crystal; symmetry; method; saturation magnetic polarisation Js [T]; DOS spin polarization at EF [%]
La4RhSn2; P21/m, monoclinic; r2SCAN; 0.017; 27